| Formula | Space group | Method | Result |
|---|---|---|---|
| Al4AuCu | P4/mmm, No. 123 | r²SCAN | n(Cu 3d) per atom summed over filled states 9.7; band center ε_3d − EF of occupied Cu states -4.29 eV; n(Au 5d) per atom summed over filled states 9.5; band center ε_5d − EF of occupied Au states -6.28 eV; n(Al 3p) per atom summed over filled states 2.2; band center ε_3p − EF of occupied Al states -3.67 eV |
| TaLa2O4Cl3 | Pmmn, No. 59 | r²SCAN | n(La 5d) per atom summed over filled states 1.1; mean energy of the filled lanthanum 5d states measured from the valence band edge -2.39 eV; n(La 4f) per atom summed over filled states 0.2; mean energy of the filled lanthanum 4f states measured from the valence band edge -1.53 eV; n(Ta 5d) per atom summed over filled states 2.3; mean energy of the filled tantalum 5d states measured from the valence band edge -3.34 eV |
| monoclinic CoCsPO4 | - | r²SCAN+U | n(O 2p) per atom summed over filled states 5.2; mean energy of the filled oxygen 2p states measured from the valence band edge -3.42 eV |
| RbTmP4O12 | P21/c | r²SCAN | n(O 2p) per atom summed over filled states 5.0; mean energy of the filled oxygen 2p states measured from the valence band edge -2.68 eV |